{"compound": "a-InGaZnO4 (cooling rate 3 K/ps)", "system": "O atom (bonded to 3 In; 3.06 Å from the defect) at interstitial H (charge -1; as H on metal; nearest metals In at 1.9 Å, Zn at 1.9 Å, Zn at 2.5 Å, In at 3.2 Å and In at 3.3 Å)", "method": "LAK on r2SCAN geometries", "remark": "such values missed their lab check; a learned potential made the glass; usually not the lowest form at this charge; includes a lasting rearrangement of the glass", "quadrupole coupling C_Q of ¹⁷O [MHz]": 5.51}